binary-encounter-Bethe (BEB) theory on Hartree-Fock orbitals with an ωB97M-V threshold predicts that gaseous Si(OH)(OEt)2 (name: diethoxo(hydroxo)silicon) (remark: not checked against measurements) has a total electron-impact ionization cross section at 50 eV of 16.0 Å², a total electron-impact ionization cross section at 70 eV of 17.5 Å², a total electron-impact ionization cross section at 100 eV of 17.5 Å², a total electron-impact ionization cross section at 200 eV of 14.3 Å², a total electron-impact ionization cross section at 500 eV of 8.63 Å² and a total electron-impact ionization cross section at 1000 eV of 5.28 Å². binary-encounter-Bethe (BEB) theory on Hartree-Fock orbitals with an ωB97M-V threshold gives gaseous Rh(CO)4 (name: tetracarbonylrhodium) (remark: not checked against measurements; Hartree-Fock's electronic state may differ from DFT's) a total electron-impact ionization cross section at 50 eV of 12.7 Å², a total electron-impact ionization cross section at 70 eV of 14.3 Å², a total electron-impact ionization cross section at 100 eV of 14.8 Å², a total electron-impact ionization cross section at 200 eV of 12.8 Å², a total electron-impact ionization cross section at 500 eV of 8.07 Å² and a total electron-impact ionization cross section at 1000 eV of 5.04 Å².